Calculations on an O vacancy with added H near the interface of SiO₂ on the polar faces of GaN (interface 1, GaN (0001) (Ga face)/amorphous SiO₂, d = 5.8 Å into the SiO₂) with TASK (remark: one site in one model; shallow levels aren't counted; the passivant doesn't stay bonded at the defect; the defect moves or rebonds away from this site) yield an equilibrium charge state with E_F = E_VBM of GaN of 3 e and a thermodynamically stable charge state at E_F = E_CBM in GaN of -1 e. With TASK, we obtain for an N dangling bond + F, backed by two Si, near the interface of Si₃N₄ on polar GaN faces (interface 1, GaN (0001) (Ga face)/amorphous Si₃N₄, d = 2.7 Å into the Si₃N₄) (remark: one site in one model; shallow levels aren't counted; a lower structure may be missing; the passivant doesn't stay bonded at the defect; the defect moves or rebonds away from this site) an equilibrium charge state with E_F = E_VBM of GaN of 0.00 e and a thermodynamically stable charge state at E_F = E_CBM in GaN of -2 e.